Calculated properties

wurtzite ZnS in P63mc | DFT-PBEsol | formation energy per atom: -0.83 eV per atom [experiment: ZnS (sphalerite, F-43m): formation enthalpy = -206 kJ/mol, or -1.068 eV/atom (298 K)]
ordered AlTe0.5Se0.5, nanosheet | DFT-PBE (remark: doubtful: it includes the strain energy of another functional's geometry) | formation energy per atom: -0.53 eV per atom
monoclinic In3GaSc2N6 in Cm, #8 | AM05 | formation energy per atom: -0.73 eV per atom
rhombohedral CdGeSe2 in R3m, #160 | rev-vdW-DF2 | formation energy per atom: -0.19 eV per atom
orthorhombic AuCuSn2 in Imm2, #44 | DFT (LDA) (remark: doubtful: it includes the strain energy of another functional's geometry) | formation energy per atom: -0.02 eV per atom
monoclinic HfZrTiWSi8 in P2, #3 | PET-MAD-S 1.6 (machine-learned potential) | formation energy per atom: -0.41 eV per atom
monoclinic Sb4SeS3I4 in Pm, #6 | PBE+D3 | formation energy per atom: -0.57 eV per atom
CdGeI6 in P312 | PBE+D3 (remark: doubtful: it includes the strain energy of another functional's geometry) | formation energy per atom: -0.53 eV per atom
WMoS4 in Pmmn | r2SCAN+rVV10 (remark: doubtful: it includes the strain energy of another functional's geometry) | formation energy per atom: -1.02 eV per atom
orthorhombic ordered Ba0.5Sr0.5Hf0.5Ti0.5O3 in Pmmm, #47 | RPBE (remark: doubtful: it includes the strain energy of another functional's geometry) | formation energy per atom: -2.98 eV per atom
monoclinic ordered MgSn0.5Ge0.5O3 in Cm, #8 | MACE-MPA-0 (machine-learned potential) | formation energy per atom: -2.13 eV per atom
monoclinic Ga3Te2Se in Cm, #8 | PET-OMat-S+D3(BJ) (machine-learned potential) | formation energy per atom: -0.38 eV per atom
rhombohedral ordered Ga0.5Al0.375In0.125Sb in R3m, #160 | SevenNet-l3i5 (machine-learned potential) | formation energy per atom: -0.14 eV per atom
monoclinic Sb2STe2 in C2/m, #12 | SCAN (remark: doubtful: it includes the strain energy of another functional's geometry) | formation energy per atom: -0.12 eV per atom
trigonal Ru3TiAl2 in P-3m1, #164 | MS2 (remark: doubtful: it includes the strain energy of another functional's geometry) | formation energy per atom: -0.76 eV per atom
rhombohedral Li3AgCl4 in R-3m, #166 | DFT-PBE (remark: doubtful: it includes the strain energy of another functional's geometry) | formation energy per atom: -1.47 eV per atom